DFT results

We ran WC on YFe2N6 in No. 191 and found that its calculated bandgap is 0.00 eV. When MnNiTe in No. 160 (on the lattice of MnPdTe) is calculated with DFT-PBEsol, the maximum spin magnetic moment on a single atom is 4.041 μ_B. When SrLaGaO4 in No. 107 is calculated with DFT-PBEsol, the effective mass of electrons is 0.66 mₑ. We ran DFT-PBEsol on MoCr5AlGa in No. 25 (-2.4% biaxial strain in the (001) plane) and found that its electronic density of states near the Fermi level (within about 0.2 eV) is 0.668 states/eV per atom, its total energy per atom referenced to zero strain is 23.09 meV atom⁻¹ and its ⟨σ_∥⟩ (tension positive) is -12.90 GPa. We ran DFT-PBEsol on MgHg2Te3 in No. 9 and found that its enthalpy of formation is -0.36 eV atom⁻¹. When BaZrO3 in I4/mcm (+4.5% shear strain between [100] and [001]) is calculated with DFT-PBEsol (remark: doubtful), the directional harmonic mean hole mass ⟨1/m_h*⟩⁻¹ is 3.042 mₑ. When CSi7 in No. 115 (-3% uniaxial strain along [110]) is calculated with MEAM (force field), the total energy per atom referenced to zero strain is 6.486 meV atom⁻¹ and the stress along the uniaxial loading direction (positive for tension) is -3.895 GPa. When CrCo2Sn in No. 225 is calculated with PBEsol+SOC, the magnetization M is 1.00 Bohr magnetons per atom. When beta-CsPbBr3 (-1.2% biaxial strain in the (001) plane) is calculated with DFT-HSE06, the calculated bandgap is 2.45 eV. We ran SOGGA11 on Ca6SnSiO2 in No. 123 (-2.4% biaxial strain in the (110) plane) and found that its total energy per atom referenced to zero strain is 10.80 meV atom⁻¹ and its ⟨σ_∥⟩ (tension positive) is -2.917 GPa. We ran DFT-HSE06 on TaIr3 in No. 139 and found that its enthalpy of formation is -0.77 eV atom⁻¹. We ran DFT-PBEsol on SrCuCrS3 in P21/m (spins 90° spiral) and found that its maximum spin magnetic moment on a single atom is 2.710 μ_B and its energy relative to the ferromagnetically initialized state is 38.50 meV per Cr atom. We ran DFT-HSE06 on Al5N3As2 in No. 5 and found that its volume per atom is 14.2 Å3/atom. We ran optPBE-vdW on InAlSe2 in No. 123 and found that its enthalpy of formation is -0.42 eV atom⁻¹. When CdSbTe2Cl in No. 12 is calculated with HSE12, the volume per atom is 32.2 Å3/atom. We ran DFT-PBEsol on HgZn6S7 in No. 160 and found that its effective mass of electrons is 0.15 mₑ. When Ru3Ni2 in No. 166 is calculated with DFT-PBEsol, the volume per atom is 12.4 Å3/atom. When CrAu3 in No. 221 (+2% biaxial strain in the (001) plane, other dimensions held) is calculated with DFT-r2SCAN, the electronic density of states near the Fermi level (within about 0.2 eV) is 0.329 states/eV per atom, the average Fermi velocity is 7.124 10⁵ m/s, the spin polarisation of the electronic states near the Fermi level is -16.45 %, the maximum spin magnetic moment on a single atom is 4.109 μ_B, the orbital magnetic moment of the most magnetic element is -0.026 μ_B and the total energy per atom referenced to zero strain is 11.59 meV atom⁻¹. When Sc8ZrP6 in No. 148 (at 1.5 GPa) is calculated with DFT-PBEsol, the volume per atom is 19.4 Å3/atom. When FePt4Ni4 in I4/mmm (-2.4% uniaxial strain along [100]) is calculated with MACE-MPA-0 (machine-learned potential), the volume per atom is 13.2 Å3/atom. We ran rev-vdW-DF2 on Nb3TeI7 in No. 156 (+1.6% uniaxial strain along [11-20]) (remark: doubtful) and found that its directional harmonic mean hole mass ⟨1/m_h*⟩⁻¹ is 2.265 mₑ. We ran DFT-PBEsol on Zr2Nb3Te4 in No. 8 and found that its crystal density is 7.984 g/cc, its mean nearest-neighbor separation is 2.830 Å, its cell parameter a is 14.70 Å, its length of lattice vector b is 3.730 Å, its unit-cell edge length c is 10.41 Å and its interaxial angle β in the conventional cell is 134.9 deg. When CaCu3O4 in No. 65 is calculated with r2SCAN+D3(BJ), the maximum spin magnetic moment on a single atom is 0.573 μ_B. We ran rev-vdW-DF2 on CaSbS3 in No. 148 and found that its volume per atom is 26.3 Å3/atom. We ran MACE-MPA-0 (machine-learned potential) on MgCd3Hf4N8 in No. 5 and found that its lowest optical phonon frequency at Γ (imaginary shown as negative) is 67.61 cm-1. We ran SevenNet-l3i5 (machine-learned potential) on CoNi2Pb in No. 123 and found that its enthalpy of formation is 0.23 eV atom⁻¹. When PdCu8 in I4/mmm is calculated with DFT-PBEsol, the volume per atom is 11.7 Å3/atom. When Zr4NiGa in No. 124 is calculated with DFT (LDA), the electronic density of states near the Fermi level (within about 0.4 eV) is 1.282 states/eV per atom. We ran SevenNet-l3i5 (machine-learned potential) on K2NaSnOF5 in No. 107 and found that its lowest optical phonon frequency at Γ (imaginary shown as negative) is -70.44 cm-1. When Pd5Cu in No. 187 is calculated with PBEsol+SOC, the electronic density of states near the Fermi level (within about 0.2 eV) is 1.683 states/eV per atom. We ran DFT (LDA) on Ru6AlSi in No. 123 (remark: doubtful: it includes the strain energy of another functional's geometry) and found that its enthalpy of formation is 0.05 eV atom⁻¹. When InB3P3As in No. 8 (at 4 GPa) is calculated with r2SCAN+rVV10, the electronic density of states near the Fermi level (within about 0.2 eV) is 0.035 states/eV per atom.